Simulation summary

[PBE] Mg3CdS3Se (Amm2): density = 3.030 g/cm³, mean distance to the nearest neighbour = 2.502 Å, lattice constant a = 4.119 Å, lattice constant b = 8.260 Å, lattice constant c = 11.62 Å, mean distance from the Mg site to its 4 nearest neighbours = 2.503 Å